compound	symmetry	case	functional	remark	result
aqueous-phase oxidation of the Si-Si bond of Si(OH)₃-Si(SiH₃)(GeH₃)₂ (SiGe cluster model) by HO₂⁻	-	3 further explicit waters, etchant at 1 mol/L, multistep oxidation	LC-ωPBE-D3(BJ)/SMD//B3LYP-D4	this method missed its lab check; the change with temperature is unreliable	log10 of the Eyring rate per bond in s⁻¹ (80 °C, 1 mol/L of etchant) 3.9
decomposition of surface-bound CH₃CH₂OH to surface-bound CH₂CH₂OH and H on Ir(111) with 7.8 coadsorbed CO per nm²	-	1.03 nm² cell	harmonic transition-state theory on RPBE//rev-vdW-DF2	the layer rearranges into a higher form than its reference, and a lower one may exist; the barrier may be too high, as the path starts above the reactants' lowest state	log10 of the backward rate constant in s⁻¹ (300 °C, per site at unit coverages) 7.3
trimolybdenum silicide (Mo₃Si)	Pm3̄n	dissolved K, rich limits set by the pure elements or spontaneous vacancies, ignoring other compounds	PBEsol on r²SCAN geometries	the same calculation in r2SCAN missed its lab check	equilibrium activation energy of diffusion by Mo vacancies, from its most stable site (Mo-rich) 4.42 eV; equilibrium activation energy of diffusion by Mo vacancies, from its most stable site (Si-rich) 3.93 eV
hydroxylated monoclinic HfO2(-111), with 2.3 terminal OH and 2.3 bridging OH per nm²	-	band of the Al-O stretch of OH bonded to Al and Hf (mixed with the bend of OH bonded to Al and Hf; one mode per cell) at the reacting site after the step O-H* + AlMe3 → O-AlMe2* + CH4, 1.3 nm² cell	r²SCAN+rVV10	such values missed their lab check in r2SCAN+rVV10; the product may have lower forms	harmonic wavenumber 601 cm-1